Simulation summary

The Cu_Mo-N_i pair in molybdenum (Im-3m) (1.92 Å pair in a 108-site cell, 4 host atoms common to both first shells, N–Mo coordination number 5) was studied in PBEsol on rescaled r2SCAN geometries (remark: not checked against measurements; the interaction reaches far, so further shells and periodic images may matter), where its pair binding energy (positive when binding is favorable) equals 0.786 eV.
Within LAK on r2SCAN geometries, an In atom (bonded to 5 O; 3.81 Å from the defect) at an O vacancy holding one H (charge -1; as H on metal; the missing O was bonded to 2 In and 1 Ga; nearest metals In at 1.6 Å, In at 2.1 Å, Ga at 2.4 Å, Zn at 3.6 Å and In at 3.9 Å) in amorphous In-Ga-Zn oxide (In:Ga:Zn = 10:1:1) (remark: such values missed their lab check, which had only other elements; a learned potential made the glass; it may ionize in a larger cell; metals trap two of the electrons, and in HSE06 such forms are almost never as stable as charge +1) is found to have a nuclear quadrupole interaction constant C_Q(¹¹⁵In) of 235 MHz.
Within HSE06 hybrid DFT, N on the O site adjacent to Hf on the Si site (NO–HfSi) in α-quartz silica (charge +1, spin 1, about C1 symmetry, nucleus: O with 1 Si at 1.61 Å and 1 Hf at 1.88 Å, 2.86 Å from the atom with the most spin) is found to have a p contribution to the site's PAW-sphere spin magnetisation of 0.015 electrons.
The band of the bend of SiH bonded to Ge and two Si (mixed with the wag of PH2 bonded to Ge; 3 modes per cell) at the reacting site after the step PH3(g) → PH2* + H* (at two bonded surface atoms (bare Ge and bare Ge)) on otherwise H-passivated (110) surface of Si (computational cell 1.3 nm² in area) was studied in DFT (PBEsol) (remark: not checked against measurements; the product may have lower forms), where its infrared intensity per cell for polarization perpendicular to the surface equals 3.3 km/mol.
V_O near the interfaces of a ZrO2/SiO2 bilayer on Si(001) (0.8 Å into the amorphous SiO2 from interface 3, the second interface of SiO2 with ZrO2, at a site bonded to 1 Si + 2 Zr, Fermi level at the VBM of Si, against O2 molecules) was studied in HSE06 hybrid DFT (remark: one site in one model; not checked against measurements), where its defect formation energy in charge state +1 equals 5.64 eV and its defect formation energy in charge state -1 equals 7.33 eV.
the ALD surface step CH3OH* + F* → CH3O* + HF* on Rh(111) with 9.9 nm⁻² of preadsorbed F (slab area 1.01 × 10⁻¹⁴ cm² per cell) was studied in harmonic transition-state theory on rev-vdW-DF2 (remark: this method missed its lab check on clean surfaces' barriers), where its log10 of the forward rate constant in site⁻¹ s⁻¹ at 200 °C and unit coverages equals 6.1, its log10 of the forward rate constant in site⁻¹ s⁻¹ at 300 °C and unit coverages equals 7.4 and its log10 of the forward rate constant in site⁻¹ s⁻¹ at 400 °C and unit coverages equals 8.4.
Within dielectric-dependent range-separated hybrid r2SCAN, Nb on Se's site in free-standing monolayer 2H-MoSe2 (remark: such values missed their lab check) is found to have an ε(0/+) − E_v of 1.13 eV, an E_c − ε(0/+) of 1.30 eV, a CTL (+1/0) w.r.t. vacuum of -4.85 eV, an ε(−/0) − E_v of 2.27 eV, an E_c − ε(−/0) of 0.16 eV and a CTL (0/-1) w.r.t. vacuum of -3.71 eV.
Within HSE06 hybrid DFT, F on O's site next to interstitial H in HfSiO4 (I41/amd) (charge +1, spin 1/2, about C1 symmetry, nucleus: Si with 3 O at 1.60 to 1.61 Å and 1 F at 1.70 Å, 1.98 Å from the atom with the most spin) (remark: this charge is never the stable one; the isotropic part lacks core polarization) is found to have a ²⁹Si a_iso of 23.2 MHz and an anisotropic ²⁹Si hyperfine constant b (A∥ = a + 2b) of -3.52 MHz.
rock salt AlN with Be on 8.33% of the cation sites and Si on 8.33% of the cation sites (stress-free, one quasi-random Al40Be4Si4N48 cell) was studied in r2SCAN+rVV10, where its effective coordination number of Al equals 6.0, its average first-shell bond length of Al equals 2.007 Å, its effective coordination number of Si equals 5.9, its average first-shell bond length of Si equals 1.921 Å, its effective coordination number of Be equals 4.2 and its average first-shell bond length of Be equals 1.881 Å.
Within LAK on r2SCAN geometries, an In atom (bonded to 6 O at 2.10 to 2.48 Å) in amorphous InGaZnO_x (In/Ga/Zn molar ratio 4/1/1) (quenched, defect-free, sample ID 5) (remark: such values missed their lab check, which had only other elements; a learned potential made the glass; the sign means little, as η is near 1) is found to have a nuclear quadrupole interaction constant C_Q(¹¹⁵In) of 178 MHz.
MgZnO2 (Pmc21) with Nb on 12.5% of the Mg sites (2.6×10²¹ cm⁻³) (ordered alloy, periodic array of neutral dopants, at the undoped r2SCAN lattice, no spin-orbit coupling) was studied in HSE06 on r2SCAN geometries (remark: not checked against measurements), where its band velocity at the Fermi surface normalized to the undoped band's (corrected for the dopant array's band folding) equals 1.02, its Bloch character of the unfolded band at the Fermi energy equals 96 %, its fraction of the band's weight on niobium at the Fermi surface equals 2.6 % and its fraction of the band on the replaced host atom prior to doping, at the Fermi surface equals 1.1 %.
Interstitial Co diffusion in cubic scandium oxide (Ia-3) (path: the lowest for long-range travel, charge +1) was studied in r2SCAN meta-GGA (remark: the supercell may bias an open shell's anisotropy; not checked against measurements), where its minimum ∂E_m/∂ε_biax over orientations, (001) plane, tensile strain positive equals -91 meV/%, its highest slope of migration energy vs. tensile biaxial strain in the (001) plane among hop orientations equals -13 meV/%, its lower limit over orientations of the slope of hopping barrier versus tensile strain, uniaxial loading along [110] equals -66 meV/% and its highest change in migration barrier per unit tensile strain over all orientations, uniaxial stress along [110] equals 56 meV/%.